tetragonal ordered HfGe0.5Si0.5O4 [I-4], neutral Hf vacancy defect (Vac_{Hf}) (site 2 of 2), 24-atom cell; PW91; net spin moment of the cell: 4 μB; largest spin moment on one atom: 0.742 μB